Computed values

With DFT-r2SCAN, we obtain for amorphous Si39Ge21Se40 (remark: a learned potential made the glass) a static dielectric constant ε0 of 11.9. With r²SCAN with HSE06's shift, we obtain for ZrO₂-Nb₂O₅-La₂O₃ glass (20 mol% Nb₂O₅ and 13.3 mol% La₂O₃, balance ZrO₂) (remark: a learned potential made the glass) a calculated Tauc band gap of 4.70 eV and a n at 633 nm of 2.163. With r²SCAN+rVV10, we obtain for C₉₀B₅N₅ glass (ρ = 3.408 g/cm³) (remark: a learned potential made the glass) a Young's modulus of 905 GPa, an average coordination number of 3.88, an average distance between bonded atoms of 1.527 Å, a formation energy E_f of 0.557 eV atom⁻¹ and a mean normal stress (positive in compression) of 19 GPa. With DFT-r2SCAN, we obtain for glassy Fe₇₄B₂₆ (remark: a learned potential made the glass) a density ρ of 7.238 g/cc, an average coordination number of 12.1, an average distance between bonded atoms of 2.437 Å and a formation energy E_f of -0.0106 eV atom⁻¹.